compound, case, functional, remark, dissociation energy at 0 K [eV]
dissociation of gaseous TeO2Cl2⁺ into TeO2Cl and Cl⁺, -, ωB97M-V//ωB97X-D3(BJ), not checked against measurements, 4.13
gas-phase dissociation ZrH(NHMe)3⁺ → ZrH(NHMe)2 + NHMe⁺ (rearranged), -, ωB97M-V//ωB97X-D3(BJ), not checked against measurements, 2.29
dissociation of gaseous SFCl⁺ into SF and Cl⁺, -, ωB97M-V//ωB97X-D3(BJ), not checked against measurements, 6.19
reaction Ir(O2CH)3⁺(g) → Ir(O2CH)2⁺(g) + O2CH(g), -, ωB97M-V//ωB97X-D3(BJ), not checked against measurements, 3.30
dissociation of gaseous IrOF2⁺ into IrOF and F⁺, -, ωB97M-V//ωB97X-D3(BJ), "not checked against measurements; unsure, as CCSD(T) disagrees", 10.17
the gas-phase dissociation GeH2I2⁻ → GeH2I + I⁻, -, ωB97M-V//ωB97X-D3(BJ), not checked against measurements, 1.28
gas-phase dissociation WCp⁻ → W + Cp⁻, -, ωB97M-V//ωB97X-D3(BJ), not checked against measurements; a ground state's spin is unsure, 2.39
gas-phase fragmentation of the AlHFCl⁻ anion to F⁻ and neutral AlHCl, -, ωB97M-V//ωB97X-D3(BJ), not checked against measurements, 4.03
dissociation of SiH(SH)⁺ into SiH and SH⁺ in the gas phase, -, ωB97M-V//ωB97X-D3(BJ), not checked against measurements, 5.43
the gas-phase dissociation BH2(SiH3)⁻ → BH(SiH3)⁻ + H, -, ωB97M-V//ωB97X-D3(BJ), not checked against measurements, 4.10
gas-phase dissociation SiH2Et2⁺ → SiHEt2 + H⁺, -, ωB97M-V//ωB97X-D3(BJ), not checked against measurements, 8.18
gas-phase reaction C2HCl3⁻ → CCl2CCl⁻ + H, parent molecule: trichloroethylene, ωB97M-V//ωB97X-D3(BJ), not checked against measurements, 2.52
"CF neutral loss (C3F3⁻ → CF2C⁻, gas phase)", parent molecule: trifluoropropargyl radical, ωB97M-V//ωB97X-D3(BJ), not checked against measurements, 5.09
the gas-phase dissociation Cr(CO)2⁺ → Cr(CO) + CO⁺, -, ωB97M-V//ωB97X-D3(BJ), not checked against measurements, 9.39
gas-phase fragmentation of the BF3⁻ anion to F⁻ and neutral BF2, -, ωB97M-V//ωB97X-D3(BJ), not checked against measurements; the ion is at best metastable, 3.42
gas-phase fragmentation of the BH2(CF3)⁻ anion to H⁻ and neutral BH(CF3), -, ωB97M-V//ωB97X-D3(BJ), not checked against measurements, 4.79